First-principles data

DFT (PBEsol) predicts that the niobium molybdenum silicide NbMoSi4 in F222, #22 has a net magnetization of 0.00 μB per atom.

r2SCAN meta-GGA gives the calcium iridium hydride Ca2IrH5 in I4mm, #107 a net magnetization of 0.00 μB per atom.

r2SCAN meta-GGA predicts that GaZr2(PO4)3 in R-3c has a net magnetization of 0.00 μB per atom.

r²SCAN+rVV10 gives the Ac-Ga compound AcGa2 in P6/mmm, #191 a net magnetization of 0.00 μB per atom.

r2SCAN meta-GGA gives the nickel hafnium sulfide NiHfS2 in P3m1, #156 a net magnetization of 0.00 μB per atom.

r2SCAN meta-GGA predicts that Zn2Si2O3(PO4)2 in C2, #5 has a net magnetization of 0.00 μB per atom.

r²SCAN+rVV10 gives Cu2ZnSnS4 (copper zinc tin sulphide) in I-4, #82 a net magnetization of 0.00 μB per atom.

r2SCAN meta-GGA gives Li2Cd3SiAs4 in I-42m a net magnetization of 0.00 μB per atom.

r2SCAN meta-GGA gives the Hf-Ni-Ir compound Hf2NiIr5 in P4/mmm, #123 a net magnetization of 0.00 μB per atom.

r2SCAN meta-GGA predicts that the Ca-Tl-Pb compound CaTl2Pb in P4mm, #99 has a net magnetization of 0.00 μB per atom.

r2SCAN meta-GGA predicts that the Hf-Co-Ga compound Hf2CoGa8 in P4/mmm, #123 has a net magnetization of 0.00 μB per atom.

r2SCAN meta-GGA gives the cesium lead fluoride Cs3Pb2F7 in Pc, #7 a net magnetization of 0.00 μB per atom.

r2SCAN meta-GGA predicts that Al2S3 (dialuminum trisulfide) in R-3c, #167 has a net magnetization of 0.00 μB per atom.

r²SCAN+U predicts that the nickel cobalt oxide Ni3CoO4 in I4/mmm, #139 has a net magnetization of 0.00 μB per atom.

r2SCAN meta-GGA gives the lanthanum silver niobium oxide LaAgNb4O12 in Pm, #6 a net magnetization of 0.00 μB per atom.

r²SCAN+rVV10 predicts that rock-salt LaO in Fm-3m has a net magnetization of 0.00 μB per atom.

DFT (PBEsol) predicts that YTe (yttrium monotelluride) in P-6m2, #187 has a net magnetization of 0.34 μB per atom.

r²SCAN+rVV10 predicts that Pb6MoO6(BO3)2 in Cmcm, #63 has a net magnetization of 0.00 μB per atom.

r²SCAN+rVV10 gives Na4BaAs2 in R-3m a net magnetization of 0.00 μB per atom.

HSE06 hybrid DFT gives the sodium lanthanum tin selenide Na3La3Sn2Se8 in C2, #5 a net magnetization of 0.00 μB per atom.

r²SCAN+rVV10 gives the Li-In-Sn compound Li2InSn in P4/mmm, #123 a net magnetization of 0.00 μB per atom.

r²SCAN+rVV10 predicts that the Ac-Pb-Bi compound Ac4PbBi3 in R-3m, #166 has a net magnetization of 0.00 μB per atom.

r2SCAN meta-GGA gives the magnesium beryllium silicide MgBeSi in P63/mmc, #194 a net magnetization of 0.00 μB per atom.

r2SCAN meta-GGA predicts that the Ra-Ag-Bi compound Ra2AgBi in Fm-3m, #225 has a net magnetization of 0.00 μB per atom.